Zr6CN5 in C2/m; DFT (r2SCAN); near-Fermi-level density of states (DOS, window half-width ≈ 0.4 eV): 0.276 states/eV per atom
MnSn2 in I4/mcm; DFT (r2SCAN); near-Fermi-level density of states (DOS, window half-width ≈ 0.4 eV): 0.479 states/eV per atom; spin polarisation near the Fermi level: -18.06 %; highest spin moment of any atom: 2.789 Bohr magnetons; vs experiment: ordered moment 2.36 μB (CuAl2 (C16) type, for Mn, 77 K, neutron diffraction)
InCr4NiSe8 in I-4m2, arsenic on the selenium site (next to 3 Cr and 1 Ni), 1 in 16; DFT (r2SCAN) (remark: doubtful: the cell isn't fully relaxed); near-Fermi-level density of states (DOS, window half-width ≈ 0.4 eV): 0.233 states/eV per atom; spin polarisation near the Fermi level: -27.56 %; total magnetization of the cell: 26.96 Bohr magnetons; highest spin moment of any atom: 3.099 Bohr magnetons
Pt6Ga8Ge in R-3, nickel on the platinum site, 1 in 12; DFT-PBEsol; near-Fermi-level density of states (DOS, window half-width ≈ 0.4 eV): 0.224 states/eV per atom